At the r²SCAN on HSE06 geometries level, F on O's site next to a vacancy of O in hexagonal La2O3 (P-3m1) (charge -1, spin 1, on the O site with 6 La at a mean 2.73 Å and the O site with 4 La at a mean 2.39 Å, about Cs symmetry, nucleus: La with 6 O at 2.41 to 3.04 Å, with the most spin) (remark: hardly checked against measurements for such a metal; the orbital term is left out, and may be large; the isotropic part lacks core polarization) shows a ¹³⁹La isotropic hyperfine coupling constant of 210 MHz and a b(¹³⁹La) (A∥ = a_iso + 2b) of 8.62 MHz.